Si: silicon with 1 As added and 3 Si removed, in charge state −1, structure 2e1715
functional: PBEsol
energy from the start: -0.75 eV